DFT results

CCSD(T)//ωB97X-D3(BJ) run on dissociative electron ionisation of isolated Cu(C2H4) (products: Cu, C2H4⁺, 2 e⁻) (remark: not checked against measurements) finished: 0 K thermochemical threshold energy = 10.74 eV
ωB97M-V without VV10//ωB97X-D3(BJ) run on gaseous TiF3(NMe2), name: (dimethylamido)trifluorotitanium finished: net dipole moment = 3.53 D
ωB97M-V//r2SCAN+rVV10 run on α-cristobalite SiO2(101) with 4.9 single silanols per nm², reaction O-SiMe3* + N2O → O-SiMe2(OMe)* + N2 (oxidant's insertion; following O-H* + SiMe3(NMe2) → O-SiMe3* + HNMe2; the grafted Si is bonded to one O of the surface), 1.63 nm² cell (remark: not checked against measurements) finished: activation energy from the adsorbed state = 2.77 eV, transition-state energy relative to the separated reactants = 2.45 eV, reverse barrier from the adsorbed products = 6.22 eV, ΔE‡_overall, largest rise from any state to a subsequent one, desorption step included = 2.77 eV
r2SCAN run on cubic ZnSe (F-43m, #216), antiphase boundary with (110) as its boundary plane, after in-plane translation away from the ideal configuration, under 2% in-plane biaxial compression finished: expansion normal to the fault plane = 0.142 Å
PBEsol on HSE06 geometries run on sinoite (Si2N2O), complex of a N-on-O antisite defect and an interstitial H atom (N_O–H_i), charge -1, spin 1/2, about Cs symmetry, nucleus: N with 3 Si at 1.71 to 1.76 Å, 1.76 Å from the atom with the most spin, mean of 2 alike (remark: this charge is never the stable one) finished: ¹⁴N isotropic hyperfine coupling constant = 32.6 MHz, nitrogen-14 anisotropic hyperfine parameter (A∥ − a)/2 = 0.79 MHz, CQ(¹⁴N) = -2.06 MHz, N↑ − N↓ in the atom's Voronoi cell = 0.041 electrons
DD-PBE0 run on O_i in a-In-Ga-Zn-O (In:Ga:Zn = 5:1:3), local structure when q = 0: peroxide unit, one O bound to Zn/In at 1.97/2.35 Å, the other to In/In at 2.11/2.16 Å, EC − EF = 0, energy referred to ½O2 (remark: a learned potential made the glass; not checked against measurements, and a related check on crystals missed; one site in one model) finished: ΔEf (charge 0) = 1.19 eV, ΔEf (charge -2) = -0.56 eV
HISS run on β-Si3N4, complex of a Mg dopant on a Si site and a missing N atom (MgSi–VN), N site type: 3 × Si at mean 1.73 Å, spin polarization 0 μB at q = -1 and 1 μB at q = -2 finished: configuration coordinate displacement ΔQ for the -1/-2 transition = 2.25 amu^½ Å, largest shift in atomic position between the relaxed -1 and -2 charge states = 0.24 Å
rev-vdW-DF2 run on cubic CoSi2 (Fm-3m, #225), (221) slab, outer planes as cut: Co/Si2/Co/Si2 at depths of 0.0/0.4/0.9/1.3 Å (remark: not checked against measurements) finished: vacuum work function = 4.8 eV; vs experimental value: CoSi2 (Fm-3m): work function 4.62 eV (polycrystal)
HSE06 run on oxygen interstitial (O_i) in a-InGaZnO4 quenched at a rate of 3 K/ps, site average, EF at the conduction-band edge, referenced to ½O2 (remark: a learned potential made the glass; not checked against measurements, and a related check on crystals missed) finished: ΔEf (charge 0) = 1.00 eV, ΔEf (charge -2) = -0.89 eV
HSE06 ΔSCF on r2SCAN geometries run on 4H-SiC (P63mc, #186), complex of a B dopant on a Si site and a F dopant on a C site (BSi–FC), 4H polytype, charge 0, on the C site with 4 Si at 1.89 Å and the Si site with 4 C at 1.89 to 1.90 Å, atom: B with 3 C at 1.64 to 1.66 Å, part of the defect (remark: such values missed their lab check, which had only other elements) finished: B 1s BE shift referenced to the boron-on-silicon defect with charge -1 = 1.10 eV
r2SCAN ΔSCF run on monoclinic HfO2 (P21/c, #14), interstitial Cu atom (Cu_i), charge -1, atom: O with 1 Cu at 1.95 Å and 3 Hf at 2.14 to 2.18 Å, 2.0 Å from the defect (remark: such values missed their lab check) finished: O 1s core-level shift relative to the same site in the perfect crystal = 0.20 eV, O 1s BE shift referenced to the mean over O sites in the pristine host = -0.05 eV, initial-state O 1s binding-energy shift with respect to the corresponding site in the pristine crystal = 0.43 eV, final-state term of the O 1s CLS (referenced to the equivalent site in the defect-free bulk) = -0.23 eV
LAK on r2SCAN geometries run on a-InZnO (In:Zn = 1:2), O atom (of a hydroxyl; neighbours Zn at 2.04 Å (which has 4 O), Zn at 2.06 Å (3 O), Zn at 2.10 Å (5 O); H at 0.970 Å; 0.97 Å from the defect) at interstitial H (charge -1; as a hydroxyl; nearest metals Zn at 2.5 Å, Zn at 2.5 Å, Zn at 2.6 Å, Zn at 2.6 Å and In at 2.7 Å) (remark: such values missed their lab check; a learned potential made the glass; it may ionize in a larger cell; metals trap two of the electrons, and in HSE06 such forms are almost never as stable as charge +1) finished: ¹⁷O C_Q = -6.92 MHz, EFG asymmetry parameter η = 0.25
RPBE//rev-vdW-DF2 run on adsorbed HF on Mo(321) with preadsorbed F at 10.8 atoms/nm², surface cell area 1.11 nm² (remark: the same calculation in rev-vdW-DF2 missed its lab check on clean surfaces; it binds differently on the clean surface) finished: ΔE_ads relative to the clean surface (positive = weaker adsorption) = 0.28 eV
harmonic transition-state theory on optB88-vdW//rev-vdW-DF2 run on reaction Al(N(CH3)2)(Cp)* → Al(Cp)* + N(CH3)2* on Al-terminated γ-TiAl(110) (remark: the same calculation in rev-vdW-DF2 missed its lab check on barriers) finished: log10(kf/s⁻¹) at 200 °C = 3.8, log10(kf/s⁻¹) at 300 °C = 5.5, log10(kf/s⁻¹) at 400 °C = 6.7, log10 of the site-normalized backward rate constant in s⁻¹ at unit coverages, 300 °C = 7.9
RPBE//r2SCAN+rVV10 run on surface-fluorinated rutile-type SnO2(110) with an areal F density of 9.3 nm⁻², reaction SnCl2* + 2 F* → Sn vacancy + SnF2Cl2(g) at a top Sn atom (originally bonded to 5 O and 1 F), 1.29 nm² surface cell (remark: not checked against measurements; a state may be metastable; sensitive to the slab's thickness) finished: energy to desorb the etch product = 0.03 eV
RPBE//r2SCAN+rVV10 run on fluorinated monoclinic HfO2(-111), with 18.3 F per nm², reaction Hf* + 4 F* + 3 CH3OH(g) → Hf vacancy + HfF(OCH3)3(g) + 3 HF(g) at a top Hf atom (originally bonded to already come out onto the surface, 6.3 Å from its site, and has 6 F), in a rebuilt form of the surface, 1.31 nm² cell (remark: r2SCAN+rVV10 missed its lab check on which materials etch; the surface has many rebuilt forms, and lower ones may exist; the surface is metastable, as it has a lower form) finished: energy of the overall reaction per atom removed = 2.52 eV
optB88-vdW//rev-vdW-DF2 run on BH(ads) on Cu(111) (remark: the same calculation in rev-vdW-DF2 missed its lab check) finished: formation energy ΔEf with respect to gaseous BH3 and H2 = -0.20 eV
transition-state theory on HSE06-D3(BJ)//r2SCAN+rVV10 run on AlN(0001), with NH2 on three in four of the top Al atoms and NH3 on the rest, reaction N-H* + Mo(cht)(CO)3 → N-Mo(CO)3(cht·H)* (Mo(cht)(CO)3 = tricarbonyl(cycloheptatriene)molybdenum), 1.00 nm² cell, gas at 10 Pa (remark: r2SCAN+rVV10 missed its lab check on sticking probabilities; the polar slab has an unscreened field; with estimated vibrations) finished: log10 of the rate constant from the adsorbed state in s⁻¹ at 250 °C = -14.7
CCSD(T)//PBE0-D3(BJ) run on gas-phase reaction GeH3I → GeH2 + HI (remark: not checked against measurements; the saddle lies below the separated products) finished: ΔH‡_298K for a single step = 204.6 kJ/mol
B2GP-PLYP-D3(BJ)//ωB97X-D3(BJ) run on gas-phase dissociative electron attachment e⁻ + Ni(allyl) → Ni⁻ + allyl (remark: not checked against measurements) finished: 0 K thermochemical threshold energy = 0.92 eV
HSE06 on r2SCAN geometries run on amorphous Ga-Zn oxide (Ga:Zn = 1:2), Zn atom (bonded to 4 O and 1 H; to 5 O without the defect; 1.85 Å from the defect) at an O vacancy holding one H (charge +1; as H on metal; the missing O was bonded to 2 Ga and 1 Zn; nearest metals Ga at 1.8 Å, Zn at 1.9 Å, Zn at 2.5 Å, Ga at 3.2 Å and Zn at 3.6 Å) (remark: such values missed their lab check; a learned potential made the glass; includes a lasting rearrangement of the glass; the sign means little, as η is near 1) finished: QCC C_Q for Zn-67 = -23.1 MHz
r2SCAN run on monoclinic (P21/c) ZrO2 with Y on 6.25% of the cation sites and Nb on 6.25% of the cation sites, clamped to the polar phase's (001) plane at 0% biaxial strain, in its own lowest orientation, one quasi-random Zr28Y2Nb2O64 cell (remark: not checked against measurements) finished: direction-averaged clamped-strain static permittivity = 21.1, out-of-plane static permittivity at fixed strain, long axis along the film normal and twofold axis in plane = 17.2, mean optical dielectric constant = 4.92, lowest principal low-frequency permittivity at constant strain, electronic plus ionic = 16.9, intermediate principal low-frequency dielectric constant at constant strain, ionic plus electronic = 23.1, largest eigenvalue of the static dielectric tensor at fixed strain = 23.4
rev-vdW-DF2 run on hydroxylated (0001) surface of α-Al2O3 at a bridging OH coverage of 15.3 nm⁻², band of the O-H stretch of hydrogen-bonded OH bonded to two Al (one mode per cell) at the reacting site before the step O-H* + Hf(OMe)4 → O-Hf(OMe)3* + MeOH, cell area 1.4 nm² finished: mean length of the bonds involved in the stretch = 0.986 Å
rev-vdW-DF2 run on scission of surface-bound AlH(CH2CHCH2) into surface-bound AlH and CH2CHCH2 on the Al/Ir termination of IrAl(110) (remark: this method missed its lab check) finished: reaction barrier measured from the adsorbed reactant = 0.52 eV